According to r2SCAN+D4, BiScTe3 (space group R3m) has a B0 of 29 GPa.
According to r2SCAN, AgZn2GaS4 (space group I-4) has a B0 of 75 GPa.